Simulation summary

According to GGA-PBEsol, Cs4P3Cl3 (Cm) has an E_f of -1.1 eV atom⁻¹.
At the GGA-PBE level, In3PAsSb (P3m1) shows an E_f of -0.2 eV atom⁻¹.
At the PET-OMat-S (machine-learned potential) level, Sb5Ga2N7 (R3m) (remark: doubtful: it relaxed to a cell whose proportions differ from the given one's by over 8%) shows an E_f of 0.4 eV atom⁻¹.
At the LAK level, HfZr2SiO8 (Amm2) (remark: doubtful: it includes the strain energy of another functional's geometry) shows an E_f of -3.4 eV atom⁻¹.
At the MACE-MPA-0+D3(BJ) (machine-learned potential) level, Na2Li2TeSe3 (P3m1) shows an E_f of -0.8 eV atom⁻¹.
At the GGA-PBEsol level, IrNiGeSi (Pm) shows an E_f of -0.5 eV atom⁻¹.
At the GGA-PBEsol level, OsZr (Pm-3m) shows an E_f of -0.5 eV atom⁻¹.
At the r2SCAN meta-GGA level, a sheet of Sn2SbPCl2 shows an E_f of -0.4 eV atom⁻¹.
At the PET-MAD-S 1.6 (machine-learned potential) level, TaMo2 (Fmmm) shows an E_f of -0.1 eV atom⁻¹.
At the WC level, L21 YAu2In (remark: doubtful: it includes the strain energy of another functional's geometry) shows an E_f of -0.8 eV atom⁻¹.
According to rev-vdW-DF2, Sc3GaN4 (Pm) has an E_f of -1.6 eV atom⁻¹.
At the r2SCAN meta-GGA level, LuNbS4 (I-4m2) (remark: doubtful: it includes the strain energy of another functional's geometry) shows an E_f of -1.4 eV atom⁻¹.
At the PBE+D3(BJ) level, MgCuO2 (Amm2) shows an E_f of -1.5 eV atom⁻¹.
According to PBE+D3, anti-Ruddlesden-Popper Sr4Sb2O (I4/mmm) (remark: doubtful: it includes the strain energy of another functional's geometry) has an E_f of -1.6 eV atom⁻¹.
At the r2SCAN+rVV10 level, ZrSi3O8 (P3m1) shows an E_f of -3.0 eV atom⁻¹.
According to GGA-PBEsol, Mo2Ti2Si3Ge (Pm) has an E_f of -0.4 eV atom⁻¹.
According to SevenNet-0 (machine-learned potential), BaSrRu2O6 (Imm2) has an E_f of -1.8 eV atom⁻¹.
According to r2SCAN meta-GGA, BaSrTi2O6 (I4mm) has an E_f of -3.5 eV atom⁻¹.
According to GGA-PBEsol, TaTi3Si4 (Pmmm) has an E_f of -0.5 eV atom⁻¹.
At the GGA-PBE level, Ba2SrZr3O9 (Cmmm) (remark: doubtful: it includes the strain energy of another functional's geometry) shows an E_f of -3.3 eV atom⁻¹.
According to SevenNet-l3i5 (machine-learned potential), KTl2AsO4 (I-42m) has an E_f of -1.2 eV atom⁻¹.
At the PET-OMat-S (machine-learned potential) level, Ta2W3CN4 (P-6m2) shows an E_f of -0.5 eV atom⁻¹.
According to GGA-PBEsol, InGa2P2Sb (Imm2) has an E_f of -0.2 eV atom⁻¹.
According to PET-OMat-S (machine-learned potential), Ga3SbN4 (P-43m) has an E_f of 0.0 eV atom⁻¹.